DFT (r2SCAN) run on orthorhombic TiV2Fe (No. 71) finished: R(450 nm) = 61 %, R(550 nm) = 64 %, R(633 nm) = 63 %, R(650 nm) = 63 %
r2SCAN+U+rVV10 run on CsMnBr2Cl (P4/mmm) finished: number of electrons in occupied 5p states per Cs atom = 6.0, normalized first moment of the occupied Cs 5p projected density of states about the VBM = -6.33 eV, number of electrons in occupied 3d states per Mn atom = 5.2, normalized first moment of the occupied Mn 3d projected density of states about the VBM = -2.82 eV, number of electrons in occupied 4p states per Br atom = 5.7, normalized first moment of the occupied Br 4p projected density of states about the VBM = -1.29 eV
DFT (r2SCAN) run on antifluorite Na2S (Fm-3m) finished: number of electrons in occupied 3p states per S atom = 5.4, normalized first moment of the occupied S 3p projected density of states about the VBM = -0.59 eV
r2SCAN+rVV10 run on SrTeSe2 (Cmc21) finished: m*h,∥c = 0.71 m_e, m*h,a = 1.1 m_e, effective mass of holes in the b direction = 1.8 m_e
r2SCAN+rVV10 run on rhombohedral La2BiTe (No. 166) finished: EF-referenced center of mass of the occupied Bi 6p partial DOS = -2.37 eV, number of electrons in occupied 5s states per Te atom = 1.6, EF-referenced center of mass of the occupied Te 5s partial DOS = -12.17 eV, number of electrons in occupied 5p states per Te atom = 4.4, EF-referenced center of mass of the occupied Te 5p partial DOS = -3.96 eV
hybrid DFT (HSE06) run on monoclinic Ag3Ni2PtO6 (No. 12) finished: calculated energy gap for one spin direction = 3.00 eV
r2SCAN+U run on CrWMoO6 (P-31c) finished: first-neighbor distance r(W–O) = 1.92 Å, first-neighbor distance r(Cr–O) = 1.98 Å, first-neighbor distance r(Mo–O) = 2.14 Å
r2SCAN+U run on Zn2CrF6 (P21/c) finished: magnetization M = 0.44 μB/atom